Compound; Space group; Case; Method; Remark; Result; experiment
As2Sb2S3Te3; P-1, No. 2; -; PBE+D3(BJ); -; calculated band gap Eg 0.24 eV; -
Bi4Te3S3; -; two-dimensional crystal; revPBE; doubtful: it includes the strain energy of another functional's geometry; alloy formation energy referenced to the corresponding Bi2Te3 and Bi2S3 sheets 41.91 meV per atom; -
NiCoSi4(11-20) surface; R-3m, No. 166; slab thickness = 7.5 Å; GGA-PBEsol; -; γ_surf 1.76 J/m^2; -
Bi4SnTe7; P-3m1, No. 164; point defect Pb_Bi (site 2 of 2), Pb doping level: 25%; rev-vdW-DF2; -; "lattice parameter a 4.416 Å; c 24.10 Å; average distance from the dopant site to its 6 nearest neighbors 3.222 Å; relative change in mean atomic volume -1.133 %"; -
chalcopyrite lithium indium telluride(1 1 0) surface; I-42d, No. 122; slab thickness = 9.2 Å; GGA-PBE; -; "nearest-neighbor distance averaged over all atoms 2.748 Å; z_max − z_min of the slab's atomic positions 7.667 Å; shortest interatomic distance d_min 2.677 Å"; -
BaS2; Cmcm; (001) surface, 6.0 Å film; PET-OMat-S (machine-learned potential); -; γ_surf 0.26 J/m^2; -
iron (Fe); Fm-3m, No. 225; -; GGA-PBE; doubtful; "electronic density of states near the Fermi level (within about 0.2 eV) 1.602 states/eV per atom; ⟨vF⟩ 3.768 10⁵ m/s"; -
Bi2In2Ni3(0 0 1) surface; C2/m, No. 12; slab thickness = 5.1 Å; GGA-PBEsol; -; γ_surf 0.82 J/m^2; -
GeSiO4(0 0 1) surface; P21, No. 4; slab thickness = 7.0 Å; PBE+D3; doubtful: it includes the strain energy of another functional's geometry; γ_surf 1.52 J/m^2; -
SnInAu; C2/m, No. 12; -; PET-OMAD-S (machine-learned potential); -; B0 62 GPa; -
molybdenum diarsenide (MoAs2); C2/m, No. 12; point defect Ta_Mo, Ta doping level: 25%; rSCAN; -; electronic density of states near the Fermi level (within about 0.4 eV) 0.408 states/eV per atom; -
Ga3Al2Sb5; -; (11-20) film, about 9 Å thick ({110} on the underlying cubic axes), with P for the outermost Sb; HSE06@PBE; -; electron affinity χ 4.30 eV; -
rock salt indium nitride(1 1 0) surface; Fm-3m, No. 225; slab thickness = 11.7 Å; GGA-PBE; -; γ_surf 1.42 J/m^2; -
AlIn2Cu3O6(1 0 0) surface; C2/m, No. 12; slab thickness = 15.2 Å; GGA-PBEsol; -; ionization potential 5.04 eV; -
selenium (Se); P3121, No. 152; point defect O_i^{×}, calculated in a cell of 27 atoms; revPBE+D3; -; "calculated largest gap near EF 0.467 eV; calculated E_LUMO − E_HOMO 0.467 eV"; undoped Se (P3121): band gap 1.8 eV (0 K)
B3P2N; Cmc21, No. 36; -; HSE06@PBE; -; calculated band gap Eg 2.57 eV; -
NbTa2C3; P-3m1, No. 164; point defect P_C (next to 3 Nb and 3 Ta), site fraction 1/12; SevenNet-l3i5 (machine-learned potential); -; substitutional energy 0.70 eV; -
Ba2TiSnO6; P4mm; -; GGA-PBEsol; -; calculated band gap Eg 2.16 eV; -
Si2GeO6; C222, No. 21; -; revPBE; doubtful: it includes the strain energy of another functional's geometry; energy of mixing ΔE_mix (reference states: SiO2 and GeO2, both in space group P6222) 5.058 meV per atom; -
Al5CuNi; R3m, No. 160; point defect Zn_Al (site 3 of 5), site fraction 1/20; GGA-PBE; doubtful: it includes the strain energy of another functional's geometry; substitutional energy 0.14 eV; -
TaTiC2(1 1 0) surface; P4/mmm, No. 123; slab thickness = 6.6 Å; PET-MAD-S 1.6 (machine-learned potential); -; γ_surf 1.85 J/m^2; -
MnReS4; P-1; sheet, 1 layer; PBE+D3(BJ); -; calculated band gap Eg 1.01 eV; -
β-MoB; Cmcm; (001) surface, 7.7 Å film; GGA-PBEsol; -; γ_surf 3.83 J/m^2; -
niobium carbide (NbC); F-43m, No. 216; (1 1 0) surface plane, slab thickness = 5.1 Å; r²SCAN; -; electronic density of states near the Fermi level (within about 0.2 eV) 0.579 states/eV per atom; -
CuSn4; Ccce; (110) surface, 8.5 Å film; AM05; doubtful: it includes the strain energy of another functional's geometry; γ_surf 0.55 J/m^2; -
NbTaO5(1 0 0) surface; Pmn21, No. 31; slab thickness = 3.8 Å; PET-OMAD-S (machine-learned potential); -; γ_surf 0.61 J/m^2; -
magnesium thioaluminate (MgAl2S4); Pnma, No. 62; point defect V_Mg^{×}, 28-atom simulation cell, with respect to the elemental phases; GGA-PBEsol; -; E_f 5.83 eV; -
AlIn2Sb3; P3m1, No. 156; point defect V_In^{×} (site 1 of 2), 24-atom simulation cell, with respect to the elemental phases; PET-OMat-S (machine-learned potential); -; E_f 2.17 eV; -
hexagonal NiMnGe(11-20) surface; P63/mmc, No. 194; slab thickness = 8.2 Å; GGA-PBE; -; γ_surf 1.41 J/m^2; -
MoWSi4; C2/m, No. 12; -; LDA; without LO-TO splitting; highest phonon wavenumber at q = 0 (without LO–TO splitting) 441 1/cm; -
SnRh2Ir(1 0 0) surface; I4/mmm, No. 139; slab thickness = 7.9 Å; r²SCAN; doubtful: it includes the strain energy of another functional's geometry; γ_surf 1.81 J/m^2; -
Cu3VSe4; P-43m; -; GGA-PBEsol; -; ΔEf -0.46 eV/atom; -